Calculated properties

According to LDA, Ta3Cr2 (I4/mmm) has a volume of 14.7 Å³/atom.

At the MACE-MPA-0 (machine-learned potential) level, InB3N2As2 (Amm2) shows a volume of 14.3 Å³/atom.